First-principles data

V2MoO8 (space group Cmm2), -1% biaxial strain in the (001) plane; DFT (PBEsol) (remark: doubtful: two programs disagree under PBEsol); theoretical energy band gap: 0.96 eV
tetragonal MgIn2Se4 (space group I-42m), -0.8% biaxial strain in the (110) plane; HISS; theoretical energy band gap: 2.41 eV
rhombohedral ZnAlAsS (space group R3m), -3.6% biaxial strain in the (0001) plane, other dimensions held; MS-B86bl; theoretical energy band gap: 1.72 eV
wurtzite-derived ZnSiN2, +1.8% shear strain between [001] and [100]; DSH (remark: doubtful: differences from other cells or methods may come from unequal k-meshes, smearings or other settings); theoretical energy band gap: 5.53 eV